Calculations on Ga2NP (P3m1) (-1.2% biaxial strain in the (10-10) plane) with OFR2 (remark: doubtful: the average over energy may be far from the value at the Fermi level itself, and can even change the other way) yield a density of states N(E) averaged over approximately EF ± 0.2 eV of 0.070 states/eV per atom.
Calculations on Cu₂RuW (Ama2, no. 40) with HSE03+SOC (remark: doubtful) yield a density of states N(E) averaged over approximately EF ± 0.2 eV of 0.531 states/eV per atom.
Calculations on BaPdCdGa (R3m) (on the lattice of BaPdInGa) with HSE06 yield a density of states N(E) averaged over approximately EF ± 0.2 eV of 0.481 states/eV per atom and a mean Fermi speed of 6.133 10⁵ m/s.
With PBEsol, we obtain for CoIn (Pm-3m) a density of states N(E) averaged over approximately EF ± 0.2 eV of 0.708 states/eV per atom, a mean Fermi speed of 3.237 10⁵ m/s, a spin polarization P close to the Fermi level of 32.94 % and a maximum spin magnetic moment on a single atom of 0.315 μB.
With r2SCAN, we obtain for Ru₅Ge (P3̄m1, no. 164) a density of states N(E) averaged over approximately EF ± 0.2 eV of 1.117 states/eV per atom.
Calculations on Al2SbAs (P4/mmm) (+2.4% uniaxial strain along [110]) with HSE06 yield a density of states N(E) averaged over approximately EF ± 0.2 eV of 0.383 states/eV per atom, a mean Fermi speed of 7.517 10⁵ m/s and a uniaxial normal stress (compression negative) of 2.991 GPa.
Calculations on CuRhIr₂ (I4̄m2, no. 119) (lattice fixed to that of Ir₂RhPt) with SCAN yield a density of states N(E) averaged over approximately EF ± 0.2 eV of 1.003 states/eV per atom and a mean Fermi speed of 3.708 10⁵ m/s.
With r2SCAN+D3(BJ)-ATM, we obtain for La2C (P-3m1) (on the lattice of Y2C) a density of states N(E) averaged over approximately EF ± 0.2 eV of 0.417 states/eV per atom, a mean Fermi speed of 2.896 10⁵ m/s, an intraband plasma frequency ωp (isotropic average) of 2.102 eV, an in-plane Drude plasma frequency of 1.965 eV, a c-axis Drude plasma frequency of 2.350 eV and a ρ0λ averaged over transport directions of 47.86 10⁻¹⁶ Ω m².
Calculations on W₂VHf (Cmmm, no. 65) with HSE06 yield a density of states N(E) averaged over approximately EF ± 0.2 eV of 0.769 states/eV per atom and a mean Fermi speed of 4.621 10⁵ m/s.
With HSE03, we obtain for MoNb (Fd3̄m, no. 227) a density of states N(E) averaged over approximately EF ± 0.2 eV of 0.607 states/eV per atom, a mean Fermi speed of 8.177 10⁵ m/s, a Hill-averaged shear modulus GH of 63.45 GPa, an aggregate Young's modulus Y (VRH) of 174.6 GPa, a stiffness matrix element C11 of 395.6 GPa and a stiffness matrix element C12 of 155.0 GPa.
Calculations on HfBe₅ (P6/mmm, no. 191) with HISS yield a density of states N(E) averaged over approximately EF ± 0.2 eV of 0.175 states/eV per atom.
Calculations on Mo₂W (P4/nmm, no. 129) (lattice fixed to that of TaMo₂) with PBEsol yield a density of states N(E) averaged over approximately EF ± 0.2 eV of 0.578 states/eV per atom, an intraband plasma frequency ωp (isotropic average) of 7.557 eV, an in-plane Drude plasma frequency of 7.635 eV, a c-axis Drude plasma frequency of 7.400 eV, a ρ0λ averaged over transport directions of 7.415 10⁻¹⁶ Ω m² and a ρλ perpendicular to the c-axis of 7.384 10⁻¹⁶ Ω m².